Formula  Symmetry  Case  Functional  Remark  Result
BN  F$\bar{4}$3m, #216  interstitial Cu atom at a coherent twin interface on the (111) plane, rotational twin, charge state +1  HSE06 on r2SCAN geometries  not checked against measurements  minimum segregation energy over sites in the planar fault, for the side of the polar fault on which the defect has the lower energy, negative if bound to the fault -0.605 eV
W  Im$\bar{3}$m, #229  Rh substituting for W at the unstable stacking fault for 1/2[11$\bar{1}$] slip on (112)  DFT (r2SCAN)  not checked against measurements  E$_{seg}$ at the site nearest the fault plane, negative for binding -1.286 eV
Zr in place of one Co atom 0.7 Å below the Si-terminated CoSi2(111) surface  -  -  RPBE on rescaled rev-vdW-DF2 geometries  the same calculation in rev-vdW-DF2 missed its lab check on pure metals; the thin clean slab is slightly more stable with its upper planes slid; reference state: a host atom moved far off its site  E$_{segr}$ from a like site at 3.8 Å depth to this site (negative if exothermic) -0.96 eV
Pt  Fm$\bar{3}$m, #225  F in an interstitial site at the intrinsic (111) stacking fault  DFT (r2SCAN)  not checked against measurements  segregation energy at the lowest-energy site in the fault (negative = bound) -1.140 eV
ZnTe  F-43m  interstitial Na at the intrinsic stacking fault on (111), charge +1  PBEsol on r2SCAN geometries  not checked against measurements  minimum segregation energy over sites in the planar fault, for the side of the polar fault on which the defect has the lower energy, negative if bound to the fault -0.193 eV
Ir  Fm$\bar{3}$m, #225  W substituting for Ir at the unstable stacking fault for 1/6[11$\bar{2}$] slip on (111)  PBEsol on r2SCAN geometries  not checked against measurements  E$_{seg}$ at the site nearest the fault plane, negative for binding 0.052 eV; segregation energy at the lowest-energy site near the fault (negative = bound) -0.166 eV
ZnSe  F-43m  interstitial H at the coherent twin boundary on (111), a rotation twin, charge +1  PBEsol on r2SCAN geometries  not checked against measurements  minimum segregation energy over sites in the planar fault, for the side of the polar fault on which the defect has the lower energy, negative if bound to the fault -0.017 eV; minimum segregation energy over sites near the planar fault, for the side of the polar fault on which the defect has the lower energy, negative if bound to the fault -0.032 eV
Au  Fm$\bar{3}$m, #225  substitutional Ir on the Au site at the (111) intrinsic stacking fault  RPBE on rescaled r2SCAN geometries (VASP)  not checked against measurements  E$_{seg}$ at the site nearest the fault plane, negative for binding 0.083 eV; segregation energy at the lowest-energy site near the fault (negative = bound) 0.006 eV
Nb  Im$\bar{3}$m, #229  Sc_Nb at the (112) CTB, with an in-plane translation away from the ideal structure  DFT (r2SCAN)  not checked against measurements; the reference site may not be converged  E$_{seg}$ at the site nearest the fault plane, negative for binding -0.153 eV
Cu  Fm-3m  Cl on Cu's site at the intrinsic stacking fault on (111)  DFT (r2SCAN)  not checked against measurements  E$_{seg}$ at the site nearest the fault plane, negative for binding -0.130 eV
substitutional Cl at the Co site 3.0 Å below the Co/Si-terminated CoSi(100) surface  -  Cl shifts off the site during geometry optimization  r2SCAN+rVV10 on rescaled rev-vdW-DF2 geometries  the same calculation in rev-vdW-DF2 missed its lab check on pure metals; the slab may have a lower magnetic state; reference state: metastable, as a structure with a displaced host atom lies lower  E$_{segr}$ from a like site at 4.3 Å depth to this site (negative if exothermic) -1.42 eV
AsIn  F$\bar{4}$3m, #216  As_In at the (111) CTB, rotational twin, charge state 0  DFT (r2SCAN)  not checked against measurements  E$_{seg}$ at the site nearest the fault plane, negative for binding -0.017 eV; segregation energy at the lowest-energy site near the fault (negative = bound) -0.047 eV; Δγ per 1% of sites (dilute random solution estimate) -0.6 mJ/m²
Si$_{2}$W  I4/mmm, #139  N_Si at the (110) stacking fault, R = 1/4[1$\bar{1}$1]  DFT (r2SCAN)  not checked against measurements; a lower structure may be missing  E$_{seg}$ at the site nearest the fault plane, negative for binding -0.730 eV
boron replacing one titanium atom 0.6 Å below the C54 TiSi$_{2}$(131) surface terminated by silicon and titanium  -  a < b < c setting, B relaxes off-site  r2SCAN+rVV10 on rescaled rev-vdW-DF2 geometries  the same calculation in rev-vdW-DF2 missed its lab check on pure metals; metastable, as a structure with a displaced host atom lies over 1 eV lower; reference state: metastable, as the impurity lies lower away from the site  E$_{segr}$ from a like site at 4.6 Å depth to this site (negative if exothermic) -0.99 eV
single Mo-for-Si substitution 0.6 Å beneath the terminating Ni layer of δ-Ni$_{2}$Si(100)  -  crystal axes b, a, c in order of increasing length  r2SCAN+rVV10 on rescaled rev-vdW-DF2 geometries  the same calculation in rev-vdW-DF2 missed its lab check on pure metals; reference state: metastable, as a structure with a displaced host atom lies lower  E$_{segr}$ from a like site at 3.5 Å depth to this site (negative if exothermic) -0.16 eV
S in place of one Si atom 1.4 Å below the Si-terminated MnP-type RhSi(011) surface  -  axes b < a < c, S relaxes off the site  BEEF-vdW on rescaled rev-vdW-DF2 geometries  the same calculation in rev-vdW-DF2 missed its lab check on pure metals; reference state: run without spin, though it may be magnetic  E$_{segr}$ from a like site at 4.2 Å depth to this site (negative if exothermic) -0.61 eV
GaN  P6$_{3}$mc, #186  substitutional Ti on the Ga site at the (0001) extrinsic stacking fault, q = +1  PBEsol on r2SCAN geometries  not checked against measurements  dopant segregation energy at the site closest to the fault plane, taken from the side of the polar fault with the lower dopant energy, negative values meaning segregation is favored 0.165 eV; minimum segregation energy over sites near the planar fault, for the side of the polar fault on which the defect has the lower energy, negative if bound to the fault 0.053 eV
GaAs  F-43m  Se on As's site at the coherent twin boundary on (111), a rotation twin, charge +1  PBEsol on rescaled r2SCAN geometries (VASP)  not checked against measurements; uncertain by about 0.005 eV from the potential step across the fault  dopant segregation energy at the site closest to the fault plane, taken from the side of the polar fault with the lower dopant energy, negative values meaning segregation is favored -0.026 eV
CSi  P6$_{3}$mc, #186  lead occupying the silicon site at a fault with the (4,1) stacking sequence on the (0001) plane, 4H stacking, Zhdanov indices ordered towards the Si face, total charge 0 e  r2SCAN (VASP)  not checked against measurements  stacking-fault segregation energy (site closest to the fault plane, bulk h-site reference, negative if favorable) 0.054 eV; segregation energy at the most stable site near the fault (relative to the bulk hexagonal site, negative if bound) 0.001 eV
Si  P6$_{3}$/mmc, #194  substitutional Zr on the Si site at the I3 (T2) (0001) stacking fault, q = 0  PBEsol on rescaled r2SCAN geometries (VASP)  not checked against measurements  E$_{seg}$ at the site nearest the fault plane, negative for binding 0.577 eV; segregation energy at the lowest-energy site near the fault (negative = bound) -0.022 eV
P in place of one Al atom 2.9 Å below the Al-terminated NiAl(100) surface  -  -  BEEF-vdW on rescaled rev-vdW-DF2 geometries  the same calculation in rev-vdW-DF2 missed its lab check on pure metals; reference state: run without spin, though it may be magnetic  E$_{segr}$ from a like site at 5.7 Å depth to this site (negative if exothermic) 0.10 eV
Ge  Fd$\bar{3}$m, #227  substitutional Si on the Ge site at the (111) extrinsic stacking fault, q = 0  PBEsol on rescaled r2SCAN geometries (VASP)  not checked against measurements  E$_{seg}$ at the site nearest the fault plane, negative for binding -0.011 eV
Rh  Fm$\bar{3}$m, #225  interstitial He atom at a coherent twin interface on the (111) plane  PBEsol on r2SCAN geometries  not checked against measurements  segregation energy at the lowest-energy site in the fault (negative = bound) -0.123 eV
Ru  P6$_{3}$/mmc, #194  Ag_Ru at the (10$\bar{1}$1) CTB  RPBE on r2SCAN geometries  not checked against measurements  ΔE$_{seg}$ (smaller-volume site in the fault plane, negative = segregation favored) -0.037 eV; segregation energy at the lowest-energy site near the fault (negative = bound) -0.200 eV